At the EAM (force field) level, Fe3PtNi4 intermetallic (R-3m, No. 166) shows a shear modulus (Hill average) of 57.73 GPa, a Young's modulus (Hill average) of 155.8 GPa, an elastic constant C11 of 289.6 GPa, an elastic constant C12 of 128.3 GPa, an elastic constant C13 of 99.93 GPa and an elastic constant C33 of 314.9 GPa.

According to AM05, PbGe4S5 (I4/mmm, No. 139) (remark: doubtful: it includes the strain energy of another functional's geometry) has a formation energy of -0.21 eV/atom.

At the PET-OMAD-S (machine-learned potential) level, Ni3Au2Cd3 intermetallic (Pmmm, No. 47) (+0.8% biaxial strain in the (001) plane) shows an energy relative to the unstrained cell of 0.945 meV/atom and a mean in-plane stress, positive in tension of 1.206 GPa.

According to PBE, HgSiSb2 (R3m) (at 3 GPa) has a lattice constant a of 4.411 Å, a lattice constant c of 21.57 Å, a density of 6.471 g/cm³, a mean distance to the nearest neighbour of 2.625 Å, a shortest distance from Sb to its first shell of neighbours of 2.539 Å and a longest distance from Sb to its first shell of neighbours of 2.794 Å.

According to PBE, the indium gallium aluminum antimonide InGaAlSb3 (P3m1, No. 156) has a lowest optical phonon at the zone centre (negative if imaginary) of 34.70 cm⁻¹.

According to PBE, ordered Ta0.5Nb0.5C (P-3m1, No. 164) has an elastic Debye temperature of 578.1 K.

According to MACE-MPA-0 (machine-learned potential), Ga3AlSb3As (Amm2) has a lowest optical phonon at the zone centre (negative if imaginary) of 46.52 cm⁻¹.

According to revPBE, body-centered cubic tungsten has a density of states within about 0.2 eV of the Fermi level of 0.456 states/eV per atom, a mean Fermi velocity of 7.933 10⁵ m/s, a shear modulus (Hill average) of 148.1 GPa, a Young's modulus (Hill average) of 381.0 GPa, an elastic constant C11 of 503.8 GPa and an elastic constant C12 of 194.5 GPa. As measured, it has a shear modulus of 150 GPa, a Young's modulus of 407 GPa (wire), a C11 of 501 GPa (cubic, single crystal, 293 K) and a C12 of 200 GPa (single crystal, 298 K).

At the BLYP level, Zr2HfGeO8 (Cm, No. 8) (remark: doubtful) shows an electron effective mass of 1.10 m_e.

At the PBE level, the cobalt nickel silicide CoNi3Si4 (Pmc21, No. 26) (+1.6% biaxial strain in the (001) plane) shows a lattice constant a of 3.289 Å, a lattice constant b of 11.64 Å, a lattice constant c of 5.136 Å, a density of 5.865 g/cm³, a mean distance to the nearest neighbour of 2.289 Å and a shortest distance from Si to its first shell of neighbours of 2.265 Å.

According to PET-OMat-S (machine-learned potential), α-cristobalite germania (P41212, No. 92) (+1.2% biaxial strain in the (001) plane) has a lowest optical phonon at the zone centre (negative if imaginary) of 51.08 cm⁻¹.

According to PET-OMAD-S (machine-learned potential), ordered Sc0.5In0.25Al0.25N (P3m1, No. 156) has a formation energy of -1.20 eV/atom.

According to rVV10, the strontium tin oxide SrSnO2 (P4mm, No. 99) (remark: without LO-TO splitting) has a highest zone-center phonon of 364 cm-1.

According to r2SCAN, gallium antimonide (P4/nmm, No. 129) (on the lattice of AlSb) has a theoretical band gap of 0.00 eV. Measurements on unstrained GaSb (ZnS type, F-43m) find a band gap of 0.7 eV (298 K).

At the PBE+D3(BJ) level, ordered AlAs0.5P0.5 (P-4m2, No. 115) (-3% uniaxial strain along [001]) (remark: doubtful) shows a static dielectric constant of 10.7.

According to PET-OMat-S (machine-learned potential), a 2D sheet of MoSeTe has a lowest optical phonon at the zone centre (negative if imaginary) of 84.60 cm⁻¹.